TiHfZr2 in P4/mmm / hybrid DFT (HSE06) / calculated band gap 0.00 eV
InGa2AlAs4 in P3m1 / evGW0@r²SCAN / calculated band gap 1.28 eV
In3GaAlN5 in R3m, -1.5% (10-10) biaxial strain / vdW-DF3-opt2 / calculated band gap 0.24 eV
CaZnTe2 in P-31m / HSE12 / calculated band gap 0.00 eV